First-principles data

Fe2VAl (Fm-3m), (111) surface, ending in half a plane of Fe over V and, on the other side, ending in half a plane of Fe over Al
functional: r²SCAN
γ_avg: 3.89 J/m2
average of the principal surface stresses (mean of both faces, tension positive): 2.1 N/m

monoclinic MoSr₄O₆ (#15), (001) facet, terminated by Sr over 2 O and, on the other side, terminated by O over 2 Sr
functional: r²SCAN+U
γ_avg: 1.05 J/m2
unoccupied surface-state position below the conduction band edge: 0.12 eV
average of the principal surface stresses (mean of both faces, tension positive): 0.4 N/m

tetragonal AlGaIr₂Co₂Hf₂ (#115), (001) facet, terminated by a half-occupied layer of CoIr over HfAl and, on the other side, terminated by a half-occupied layer of CoIr over HfGa
functional: r²SCAN
γ_avg: 2.63 J/m2
average of the principal surface stresses (mean of both faces, tension positive): 2.8 N/m

monoclinic Sn₅Zn₂Hg₃Cu₁₀S₂₀ (#5), (001) facet, terminated by a half-occupied layer of Hg over S, Cu, S, Sn, S, Cu, S, Hg, S, Cu, S, Sn and S
functional: r²SCAN
γ_avg: 0.44 J/m2
average of the principal surface stresses (mean of both faces, tension positive): -0.1 N/m

trigonal WMn₂Sr₃O₉ (#164), (0001) facet, terminated by a half-occupied layer of Mn over SrO₃ and, on the other side, terminated by a half-occupied layer of Mn over Sr
functional: r²SCAN
γ_avg: 1.41 J/m2
average of the principal surface stresses (mean of both faces, tension positive): -0.1 N/m

orthorhombic IrRu₇O₁₆ (#71), (011) facet, terminated by a half-occupied layer of Ru over O, RuO₂, O, Ru, O, RuO₂, O, Ru, O and IrO₂ and, on the other side, terminated by a half-occupied layer of Ru over O, RuO₂, O, Ru, O and IrO₂
functional: r²SCAN
γ_avg: 1.93 J/m2
average of the principal surface stresses (mean of both faces, tension positive): -0.3 N/m

tetragonal Al₂Mg₉Sr (#141), (100) facet, terminated by SrMgAl over 2 Mg and, on the other side, terminated by 2 Mg over 2 Mg and Al
functional: r²SCAN
γ_avg: 0.74 J/m2
average of the principal surface stresses (mean of both faces, tension positive): 0.8 N/m

tetragonal Cu₆TlS₄ (#139), (102) facet, terminated by TlCu₂ over S and, on the other side, terminated by S over S and 4 Cu
functional: r²SCAN
γ_avg: 0.36 J/m2
average of the principal surface stresses (mean of both faces, tension positive): 0.1 N/m